DFT-r2SCAN predicts that an O vacancy (charge +1; the missing O was bonded to 2 Ga and 2 Zn; nearest metals Zn at 1.4 Å, Ga at 1.8 Å, Zn at 2.3 Å, Ga at 2.3 Å and Ga at 3.4 Å) in non-crystalline In–Ga–Zn oxide with [In]:[Ga]:[Zn] = 1:3:2 (remark: not checked against measurements; a learned potential made the glass; this form is never the stable one in HSE06) has a standard deviation of the whole ESR pattern from In, Ga and H hyperfine splittings of 90.2 mT, a standard deviation of the whole ESR pattern from In, Ga and H hyperfine splittings (without the nucleus that adds most) of 6.9 mT and a participation ratio of the spin (as a share of a cell of about 170 atoms) of 0.039.